Crystal	Functional	Refractive index at long wavelengths	Electronic permittivity	Refractive index at 589 nm	Birefringence at long wavelengths	Birefringence at 589 nm	Onset of direct absorption at 1 per μm [eV]
rhombohedral Cr2S3	r2SCAN shifted to the HSE06 gap	3.28	10.7	3.80	0.021	0.053	1.41